* InGaZnO4 (IGZO) [P2/m], point defect V_{In}, Ga and Zn ordered in rows, charge -1, spin 1, on the In site with 6 O at a mean 2.19 Å, about C2h symmetry, nucleus: O with 1 Zn at 2.02 Å and 2 In at 2.23 Å, with the most spin, mean of 2 alike: PBEsol on HSE06 geometries (remark: this charge is never the stable one) isotropic hyperfine parameter a for ¹⁷O -10.4 MHz, ¹⁷O axial hyperfine parameter b with A∥ = a + 2b -41.4 MHz, ¹⁷O CQ -8.19 MHz, spin density integrated over the atom's Voronoi cell 0.581 electrons
* corundum (aluminium oxide), Cl_{O}-H_{i} pair, charge +1, spin 1/2, about C1 symmetry, nucleus: O with 4 Al at 1.78 to 1.97 Å, 2.09 Å from the atom with the most spin: DFT-HSE06 (remark: this charge is never the stable one) isotropic hyperfine parameter a for ¹⁷O -31.4 MHz, ¹⁷O axial hyperfine parameter b with A∥ = a + 2b -9.37 MHz, ¹⁷O CQ 2.02 MHz, EFG asymmetry parameter η 0.58, spin density integrated over the atom's Voronoi cell 0.050 electrons, local s-channel spin population (PAW-sphere projection) 0.004 electrons
* α-quartz silicon dioxide, point defect Na_{i}, charge 0, spin 1/2, about C1 symmetry, nucleus: O with 2 Si at 1.60 to 1.72 Å and 1 Na at 2.18 Å, 1.72 Å from the atom with the most spin: PBEsol on HSE06 geometries (remark: this charge is never the stable one) isotropic hyperfine parameter a for ¹⁷O -36.3 MHz, ¹⁷O axial hyperfine parameter b with A∥ = a + 2b -2.30 MHz, ¹⁷O CQ -5.53 MHz, spin density integrated over the atom's Voronoi cell 0.023 electrons
* monoclinic hafnium dioxide, H_{i}-N_{i} pair, charge -1, spin 1/2, about C1 symmetry, nucleus: O with 3 Hf at 2.03 to 2.06 Å, 4.36 Å from the atom with the most spin: DD-PBE0 on HSE06 geometries (remark: this charge is never the stable one) isotropic hyperfine parameter a for ¹⁷O -9.59 MHz, ¹⁷O axial hyperfine parameter b with A∥ = a + 2b -3.83 MHz, ¹⁷O CQ -1.12 MHz, spin density integrated over the atom's Voronoi cell 0.021 electrons
* bixbyite yttrium(III) oxide, V_{O}-V_{O} pair, charge +1, spin 1/2, about C2 symmetry, nucleus: O with 4 Y at 2.25 to 2.36 Å, 4.72 Å from the atom with the most spin, mean of 2 alike: DFT-HSE06 isotropic hyperfine parameter a for ¹⁷O -4.26 MHz, ¹⁷O axial hyperfine parameter b with A∥ = a + 2b -1.09 MHz, ¹⁷O CQ 0.53 MHz, EFG asymmetry parameter η 0.75, spin density integrated over the atom's Voronoi cell 0.019 electrons, p-orbital spin population in the atom's PAW sphere 0.003 electrons
* bixbyite indium sesquioxide [Ia-3], Ge_{In}-N_{O} pair, charge +3, spin 1/2, on the In site with 6 O at a mean 2.19 Å, about C1 symmetry, nucleus: O with 1 Ge at 1.93 Å and 3 In at 2.19 to 2.28 Å, 2.87 Å from the atom with the most spin: PBEsol on HSE06 geometries isotropic hyperfine parameter a for ¹⁷O -6.32 MHz, ¹⁷O axial hyperfine parameter b with A∥ = a + 2b -3.69 MHz, ¹⁷O CQ -3.17 MHz, spin density integrated over the atom's Voronoi cell 0.022 electrons
* rutile TiO2 [P42/mnm], vacancy of Ti, charge -3, spin 1/2, about C1 symmetry, nucleus: O with 3 Ti at 1.89 to 2.06 Å, 2.83 Å from the atom with the most spin: PBEsol on HSE06 geometries (remark: this charge is never the stable one) isotropic hyperfine parameter a for ¹⁷O -2.80 MHz, ¹⁷O axial hyperfine parameter b with A∥ = a + 2b -5.36 MHz, ¹⁷O CQ 1.30 MHz, spin density integrated over the atom's Voronoi cell 0.033 electrons
* β-gallia [C2/m], point defect V_{Ga}, charge +2, spin 3/2, on the Ga site with 4 O at a mean 1.84 Å, about C1 symmetry, nucleus: O with 3 Ga at 1.87 to 2.01 Å, 4.83 Å from the atom with the most spin, mean of 2 alike: DFT-HSE06 (remark: a lower, rearranged state exists; the state is in doubt; the ground state is unsure) isotropic hyperfine parameter a for ¹⁷O -15.8 MHz, ¹⁷O axial hyperfine parameter b with A∥ = a + 2b -26.7 MHz, ¹⁷O CQ -5.76 MHz, EFG asymmetry parameter η 0.85, spin density integrated over the atom's Voronoi cell 0.493 electrons, local s-channel spin population (PAW-sphere projection) 0.009 electrons